{"formula": "WPt₂", "sg": "P6₃/mmc", "xc": "DFT (r2SCAN)", "total magnetic moment per atom [μ_B/atom]": 0.00}
{"formula": "AcGa₂(101̄1) surface", "sg": "P6/mmm", "xc": "r2SCAN+rVV10", "work function φ [eV]": 3.53}
{"formula": "Zr3C2As2", "sg": "R-3m", "xc": "DFT (PBEsol)", "calculated band gap Eg [eV]": 0.00}
{"formula": "CsC₅", "sg": "C2/m", "xc": "r2SCAN+rVV10", "ρ_calc [g/cm^3]": 4.06, "E_hull (compound itself excluded from the hull) [meV/atom]": 40, "cohesion energy [eV per atom]": 6.60, "DOS at the Fermi level [per eV per atom]": 0.21}
{"formula": "Sr₃Sn₂O₇", "sg": "Cmcm", "xc": "hybrid DFT (HSE06)", "calculated band gap Eg [eV]": 4.14}
{"formula": "Ba₂LuBO₂N₂(112) surface", "sg": "C2/m", "xc": "DFT (r2SCAN)", "surface energy per unit area [J m⁻²]": 0.89}
{"formula": "V₂W₂O₁₁", "sg": "C2/m", "xc": "r2SCAN+U+rVV10", "modulus of rigidity (G) [GPa]": 62, "modulus of elasticity in tension [GPa]": 162}
{"formula": "Ba₃Y₂O₆", "sg": "R3̄c", "xc": "r2SCAN, Reuss's bound at 300 K", "r2SCAN-calculated K_Reuss at 300 K [GPa]": 73.7}
{"formula": "GdIn13Se21", "sg": "R3", "case": "(0001) surface", "xc": "r2SCAN+rVV10", "surface energy per unit area [J m⁻²]": 0.20}
{"formula": "NbVO₄", "sg": "Cmmm", "xc": "DFT (r2SCAN)", "Wulff-averaged surface energy [J m⁻²]": 1.03, "dominant facet family's share of the equilibrium crystal shape (ECS) area [%]": 40, "degree of flatness of the equilibrium particle shape": 1.53, "elongation of the crystal's equilibrium form": 1.06, "energy of formation for a particle 5 nanometres in size [eV per atom]": -2.687}
{"formula": "FeSb2Se4", "sg": "C2/m", "xc": "r2SCAN+rVV10", "volume per atom [Å^3/atom]": 25.3}
{"formula": "CsThRu4As4", "sg": "P4/mmm", "xc": "DFT (r2SCAN)", "total magnetic moment per atom [μ_B/atom]": 0.00}